A Cl dopant on a Se site in Cd₈SeTe₇ (space group P3m1) (site fraction 1/4) was studied in r2SCAN+D4 (remark: doubtful: the moment doesn't fit the electron count, so bands are partly filled on this k-mesh), where its M_tot per cell equals 0.778 μ_B and its largest local spin magnetic moment μ_spin equals 0.052 μ_B.
Within GGA-PBEsol, a Pt dopant on a Ge site in Fe₃Ge (space group Fm3̄m) (site fraction 1/8) (remark: doubtful) is found to have a M_tot per cell of 44.1 μ_B.
A Zn dopant on an Al site (site 3 of 3) in Al₃InSc₂N₆ (space group Pmm2) (site fraction 1/12) was studied in r2SCAN+rVV10, where its M_tot per cell equals 1 μ_B and its largest local spin magnetic moment μ_spin equals 0.170 μ_B.
A neutral missing vanadium atom in VTe₂H (space group R3m) (supercell size: 28 atoms) was studied in r2SCAN+D3(BJ) (remark: doubtful: the moment doesn't fit the electron count, so bands are partly filled on this k-mesh), where its M_tot per cell equals 2.714 μ_B and its largest local spin magnetic moment μ_spin equals 0.464 μ_B.
The neutral H interstitial in Pb₃RuO₆ (space group Cmc2₁) (supercell size: 40 atoms) was studied in DFT-LDA, where its M_tot per cell equals 7 μ_B and its largest local spin magnetic moment μ_spin equals 0.934 μ_B.
Within rVV10, a Sb dopant on a Se site (site 2 of 3) in Ga₃InTeSe₃ (space group P3m1) (site fraction 1/12) (remark: doubtful: the moment doesn't fit the electron count, so bands are partly filled on this k-mesh) is found to have a M_tot per cell of 0.551 μ_B and a largest local spin magnetic moment μ_spin of 0.040 μ_B.
Neutral antisite Se on the Sb sublattice (site 1 of 2) in K₂Sb₂SeTe₃ (space group P1) (supercell size: 32 atoms) was studied in r2SCAN+rVV10, where its M_tot per cell equals 1 μ_B and its largest local spin magnetic moment μ_spin equals 0.215 μ_B.
A neutral missing Ga atom (site 2 of 4) in Ga₄InAsSb₄ (space group Cm) (supercell size: 30 atoms) was studied in PBEsol0 (remark: doubtful), where its M_tot per cell equals 1 μ_B.
A Mg dopant on an Al site in AlSBr (space group C2/m) (site fraction 1/12) was studied in r2SCAN meta-GGA, where its M_tot per cell equals 1 μ_B and its largest local spin magnetic moment μ_spin equals 0.480 μ_B.
Within GGA-PBEsol, Cr₃Ag₃Rb₆Se₂Cl₁₆ (space group P1) (distant dopant pair) is found to have a M_tot per cell of 7 μ_B, a largest local spin magnetic moment μ_spin of 2.778 μ_B and an E(pair) − E(isolated defects) of -0.142 eV.
A Mn dopant on a Ge site in pyrochlore indium germanate (site fraction 1/8) was studied in GGA-PBEsol, where its M_tot per cell equals 3 μ_B and its largest local spin magnetic moment μ_spin equals 2.519 μ_B.
Neutral antisite In on the Se sublattice (3-fold site) in InYSe₂ (space group R3m) (supercell size: 28 atoms) was studied in AM05 (remark: doubtful: the moment doesn't fit the electron count, so bands are partly filled on this k-mesh), where its M_tot per cell equals 0.558 μ_B and its largest local spin magnetic moment μ_spin equals 0.045 μ_B.
An As dopant on a Te site (next to 1 In and 2 Sb) in a sheet of InBiSb₂Te₆ (site fraction 1/12) was studied in MS2 (remark: doubtful), where its M_tot per cell equals 1 μ_B.
Within r2SCAN+D4, a neutral missing Al atom in zinc aluminum selenide (space group P4̄2m) (supercell size: 56 atoms) is found to have a M_tot per cell of 1 μ_B and a largest local spin magnetic moment μ_spin of 0.288 μ_B.
Within DFT-LDA, a neutral missing Ge atom in SnGeSi₂O₈ (space group P2/m) (supercell size: 48 atoms) (remark: doubtful: the moment doesn't fit the electron count, so bands are partly filled on this k-mesh) is found to have a M_tot per cell of 3.474 μ_B and a largest local spin magnetic moment μ_spin of 0.572 μ_B.
Within GGA-PBEsol, a Re dopant on a Ge site in pyrite-type GeN₂ (site fraction 1/8) (remark: doubtful: the moment doesn't fit the electron count, so bands are partly filled on this k-mesh) is found to have a M_tot per cell of 1.873 μ_B and a largest local spin magnetic moment μ_spin of 0.959 μ_B.